Simulation summary

B3LYP-D4/C-PCM gives the first transition state in the aqueous oxidation of the Si-As bond of SiH2(OH)-AsH2 (a cluster model of arsenic-doped silicon) by HO2⁻ (3 further explicit waters, etchant at 1 mol/L, multistep oxidation; at this point: Si-O forms) a Si–As distance to the leaving group of 2.379 angstrom, a modulus of the imaginary frequency ωi of 78 cm^-1, a silicon–oxygen separation along the forming bond of 2.482 angstrom and a bond angle between the attacking and departing groups of 78 degrees.

B3LYP-D4/C-PCM predicts that the second intermediate in the aqueous oxidation of the Si-As bond of Si(OH)3-AsH2 (a cluster model of arsenic-doped silicon) by H2O2 (3 further explicit waters, etchant at 1 mol/L, multistep oxidation; at this point: adduct) has a Si–As distance to the leaving group of 2.399 angstrom.

B3LYP-D4/C-PCM predicts that the third transition state in the aqueous cleavage of the Si-As bond of Si(OH)3-AsH2 (a cluster model of arsenic-doped silicon) by HF (3 further explicit waters, etchant at 1 mol/L, associative path; at this point: 2 H transfers) has a Si–As distance to the leaving group of 3.892 angstrom and a modulus of the imaginary frequency ωi of 540 cm^-1.